Calculated properties

With GGA-PBEsol, we obtain for the (110) facet of intermetallic AgPb (space group Pm-3m, no. 221) (7.8 Å thin film) a calculated bandgap of 0.0 eV.